{"compound": "WSi2(110) surface Si vacancy (C11b, Si/W-terminated)", "system": "ideal cut", "method": "r2SCAN + transition-state theory with r2SCAN vibrations", "remark": "this method missed its lab check on pure metals' adatoms; this ideal face wouldn't be stable in equilibrium", "log10 of the defect diffusion coefficient in cm²/s at 300 °C perpendicular to [-110]": -8.4}
{"compound": "CCHCHCHC on O-precovered Ir(111) (5.8 O/nm²)", "system": "1.03 nm² cell", "method": "optB88-vdW//rev-vdW-DF2", "remark": "the same calculation in rev-vdW-DF2 missed its lab check on clean surfaces; the layer rearranges into a higher form than its reference, and a lower one may exist", "formation energy w.r.t. CH4(g) + H2(g) [eV]": 5.55, "weakening of adsorption relative to the clean surface (positive if weaker) [eV]": 1.07}
{"compound": "Nd-doped polar orthorhombic ZrO2 (Pca2₁) with Nd on 6.25% of cation sites and charge-compensating vacancies on 1.56% of O sites", "system": "(111) film at -2% biaxial strain, one quasi-random Zr30Nd2O63 cell", "method": "r2SCAN+rVV10", "remark": "not checked against measurements; 4f levels left out", "calculated electronic band gap (counting any defect levels) [eV]": 4.02}
{"compound": "Ru", "space_group": "P63/mmc", "system": "cleavage through a sheet of Y on Ru sites in the (0001) plane, 3.95 Y per nm² or 1 per 4 primitive cells of the plane, neutral cell, cut between atomic planes 2.13 Å apart, with Y on the relaxed surface after cleaving", "method": "r²SCAN", "electron work function (of the face with Y) [eV]": 3.11}
{"compound": "α-Ga2O3", "system": "C_O, charge -1, 1 unpaired electron", "method": "r²SCAN", "distance of the carbon atom from its nominal lattice position [Å]": 0.02}
{"compound": "Cu at the Σ11 (113)[1-10] symmetric tilt grain boundary in bcc Mo", "system": "one solute atom per 0.99 nm²", "method": "r²SCAN", "remark": "this method missed its lab check", "ΔE_seg for the most stable segregation site, bulk Mo substitutional reference (negative = attractive) [eV]": -1.09}
{"compound": "Ni(CH2CHCH)(a) → Ni(a) + CH2CHCH(a) on the Ni2Al3(10-11) surface terminated by Al", "method": "harmonic transition-state theory on rev-vdW-DF2", "remark": "this method missed its lab check on barriers", "log10 kf(200 °C) in s⁻¹": 7.4, "log10 kf(300 °C) in s⁻¹": 8.3, "log10 kf(400 °C) in s⁻¹": 9.0, "log₁₀(k_−1/s⁻¹), reverse step, per site with θ = 1 for each reacting adsorbate, T = 300 °C": 9.9}
{"compound": "dissociation of adsorbed C2H5 into adsorbed CH3 and CH2 on the Al-terminated NiAl(100) surface", "method": "harmonic transition-state theory on rev-vdW-DF2", "remark": "this method missed its lab check on barriers", "log10 kf(200 °C) in s⁻¹": -4.5, "log10 kf(300 °C) in s⁻¹": -1.4, "log10 kf(400 °C) in s⁻¹": 0.7, "log₁₀(k_−1/s⁻¹), reverse step, per site with θ = 1 for each reacting adsorbate, T = 300 °C": -7.6}
{"compound": "gas-phase DI process e⁻ + FeF2(CO)2 → 2e⁻ + FeF2(CO)⁺ + CO", "method": "CCSD(T)//ωB97X-D3(BJ)", "remark": "not checked against measurements", "reaction threshold energy from thermochemistry at 0 K [eV]": 10.19}
{"compound": "C2H5* on Rh(111) with C5H5 preadsorbed at 1.9 nm⁻²", "system": "1.57 nm² cell", "method": "rev-vdW-DF2", "Bader charge on the adsorbate (net) [e]": -0.15, "ΔΦ (after minus before adsorption) [eV]": -0.04, "highest adsorbate normal-mode frequency (harmonic approximation) [cm^-1]": 2954}
{"compound": "ferroelectric orthorhombic HfO2", "system": "(Mg_Hf–Mg_Hf) defect complex, charge -1, spin 1/2, about C1 symmetry, nucleus: O with 1 O at 1.33 Å, 2 Mg at 2.25 to 2.30 Å and 1 Hf at 2.50 Å, 1.33 Å from the atom with the most spin", "method": "r2SCAN on HSE06 geometries", "remark": "this charge is never the stable one; the electron may be partly the host's own; the sign means little, as η is near 1", "e²qQ/h for ¹⁷O [MHz]": 15.5}
{"compound": "solid Tl(C12H28NP2S2) (C12H28NP2S2 has SMILES CC(C)P(=S)(N=P([S-])(C(C)C)C(C)C)C(C)C)", "system": "molecular crystal, space group P-1, 2 formula units per primitive cell", "method": "r2SCAN+rVV10//rev-vdW-DF2", "remark": "the same calculation in rev-vdW-DF2 missed its lab check on differences between like compounds; melting and decomposition are ignored; the crystal's vibrations may need more k-points", "log10 VP (Pa, 25 °C)": -8.8, "log10 VP (Pa, 150 °C)": -0.9, "log10 VP (Pa, 200 °C)": 1.1, "log10 VP (Pa, 250 °C)": 2.6, "sublimation point at 1 Torr [K]": 506}